formula	space group	system	functional	remark	result	observed
ordered CoGe$_{0.5}$Si$_{0.5}$(001) surface	P2$_{1}$	4.5 Å slab	MACE-MPA-0 (machine-learned potential)	-	surface energy per unit area 1.66 J/m2	-
Cs2HgGeCl6	Amm2	neutral Cl vacancy (next to 1 Ge and 1 Hg), 30-atom cell, from the pure elements	r2SCAN	doubtful: it includes the strain energy of another functional's geometry	E$_{form}$ 1.92 eV	-
ordered SrZr$_{0.5}$Ti$_{0.5}$O$_{3}$(100) surface	I4/m	8.3 Å slab	r2SCAN+D3(BJ)-ATM	-	surface energy per unit area 1.39 J/m2	-
titanium vanadium carbide (Ti$_{2}$VC$_{3}$)	Immm	-	PET-MAD-S 1.6 (machine-learned potential)	-	incompressibility 238 GPa	-
ordered MgS$_{0.75}$Te$_{0.25}$	Pm	-	r2SCAN	-	a-axis length 9.725 angstrom; b lattice parameter 4.173 angstrom; unit-cell edge length c 9.897 angstrom	-
NiGaS$_{2}$BrCl	-	2D sheet	PET-OMat-S (machine-learned potential)	-	alloy formation energy referenced to the corresponding NiGaS$_{2}$Br$_{2}$ and NiGaS$_{2}$Cl$_{2}$ sheets -1.627 meV per atom	-
ordered PdTe$_{0.25}$Se$_{0.25}$S$_{1.5}$	P1	-	PET-MAD-S 1.6 (machine-learned potential)	-	mean atomic volume 21.5 A^3/atom	-
yttrium nitride (YN)	-	(001)-oriented film, around 7 angstroms thick, outermost yttrium swapped out for gadolinium	PBEsol	-	maximum local spin moment 6.791 μ_B	-
CuNi$_{3}$Al$_{4}$ intermetallic	Im$\bar{3}$m	-	r2SCAN	doubtful: it includes the strain energy of another functional's geometry	E$_{mix}$ (ref. NiAl and CuAl, both Pm$\bar{3}$m) -24.32 meV per atom	-
MgSnO3	R32	-	LDA	-	formation enthalpy -2.39 eV per atom	-
Nb3Mo4	C2/m	-	PBE	-	formation enthalpy -0.12 eV per atom	-
β-LiPb	-	neutral lithium vacancy (VLi), 32-atom cell, Pb-rich growth conditions	PBE	doubtful	E$_{form}$ 0.30 eV	-
hafnium tin sulfide (HfSn$_{2}$S$_{6}$)	C2/m	bromine on the sulfur site (BrS) (next to 3 Sn), 1 of 18 replaced	PBE+D3(BJ)	-	a-axis length 13.37 angstrom; b lattice parameter 3.636 angstrom; unit-cell edge length c 8.740 angstrom; ⟨d⟩ from the doped site to its 3 NNs 2.866 angstrom; ΔV/V (per-atom volumes) 2.300 %	-
magnesium cadmium zinc oxide (Mg$_{2}$CdZn$_{3}$O$_{6}$)	P31m	-	PBE	-	incompressibility 116 GPa	-
zinc-blende CuBr(110) surface	-	15.8 Å slab	PBEsol	-	mean NN distance 2.388 angstrom; distance between the top and bottom atomic planes of the slab 14.19 angstrom; shortest interatomic distance 2.355 angstrom	-
hafnium tin oxide (HfSnO$_{4}$)	I4$_{1}$/a	-	PBE	-	mean atomic volume 11.7 A^3/atom	-
Mg3Cu2As2Te	P4/mmm	-	PBEsol	-	a-axis length 3.988 angstrom; unit-cell edge length c 9.415 angstrom	-
G-phase V$_{6}$Ni$_{16}$Si$_{7}$	-	zinc on the silicon site (Zn$_{Si}$) (site 2 of 2), 1 of 7 replaced	optB86b-vdW	-	electronic DOS in a window of about ±0.4 eV centered on the Fermi energy 0.974 states/eV per atom; spin polarisation in the vicinity of the Fermi level 20.62 %; total spin magnetic moment of the cell 7.685 μ_B; maximum local spin moment 0.911 μ_B	-
Janus PtSSe	P3m1	sheet, 2 layers	PBE+D3(BJ)	-	mean NN distance 2.445 angstrom; thickness between the outermost atoms 7.413 angstrom; average layer-to-layer distance 4.867 angstrom	-
zinc-blende HgSe(110) surface	-	19.9 Å slab	r2SCAN	-	IP 5.51 eV	HgSe (F-43m): ionisation energy = 5.8 eV (photoelectric threshold)
cadmium tin antimonide (CdSnSb$_{2}$)	P3m1	neutral antimony vacancy (VSb) (next to 3 Cd and 1 Sn), relative to the pure elements, supercell of 36 atoms	PBEsol	-	E$_{form}$ 0.90 eV	-
SnCSi$_{6}$	R3m	-	PBE	-	electronic DOS in a window of about ±0.4 eV centered on the Fermi energy 0.134 states/eV per atom	-
iron bismuth selenide (FeBi$_{2}$Se$_{4}$)	R$\bar{3}$m	2D sheet, 2 layers thick	rev-vdW-DF2	-	mean NN distance 2.768 angstrom; thickness between the outermost atoms 22.85 angstrom; average layer-to-layer distance 12.81 angstrom	-
Ge7C	P-43m	neutral Cu interstitial, 32-atom cell	PBE	doubtful	electronic DOS in a window of about ±0.4 eV centered on the Fermi energy 0.186 states/eV per atom	-
h-MgO(10$\bar{1}$0) surface	-	12.1 Å slab	RPBE	doubtful: it includes the strain energy of another functional's geometry	surface energy per unit area 0.94 J/m2	MgO (Fm-3m): mean surface energy = 1 J/m² (298 K)
lead fluoride (PbF$_{2}$)	P2$_{1}$2$_{1}$2$_{1}$	(001) surface, 4.0 Å slab	HSEsol	-	electron affinity χ 1.32 eV	-
Ti5NbN6	C2/m	-	MACE-MPA-0 (machine-learned potential)	-	mean atomic volume 9.8 A^3/atom	-
lanthanum silver hafnium oxide (LaAgHf$_{2}$O$_{6}$)	Pmn2$_{1}$	nitrogen on the oxygen site (NO) (site 3 of 4), 1 of 24 replaced	r2SCAN+D3(BJ)-ATM	-	total spin magnetic moment of the cell 1 μ_B; maximum local spin moment 0.444 μ_B	-
ordered Cd$_{0.5}$Zn$_{0.5}$Se(11$\bar{2}$0) surface	P3m1	6.3 Å slab	PBEsol	-	IP 5.90 eV	-
cuprite-type Ag$_{2}$O(111) surface	-	10.9 Å slab	r2SCAN	-	IP 5.06 eV	-
ordered LaSc$_{4}$Al$_{0.5}$In$_{0.5}$N$_{6}$	C2/m	-	r2SCAN	-	mean atomic volume 12.6 A^3/atom	-
CrSi2-type HfSn$_{2}$(0001) surface	-	10.3 Å slab	PBE	-	mean NN distance 2.955 angstrom; distance between the top and bottom atomic planes of the slab 7.984 angstrom; shortest interatomic distance 2.892 angstrom	-